First-principles data

| Formula | System | Method | Remark | ΔE_ads (negative for stable adsorption) [eV] |
|---|---|---|---|---|
| RhCl3 adsorbed on Rh(111) precovered with 7.9 NH per nm² | 1.01 nm² cell | RPBE//rev-vdW-DF2 | the same calculation in rev-vdW-DF2 missed its lab check on clean surfaces | -1.98 |
| Al(CH3)3 coadsorbed with acac on Ru(10-15) (acac preadsorbed at 1.8 nm⁻²) | 1.69 nm² cell, acac: acetylacetonate | optB88-vdW//rev-vdW-DF2 | the same calculation in rev-vdW-DF2 missed its lab check on clean surfaces | -2.58 |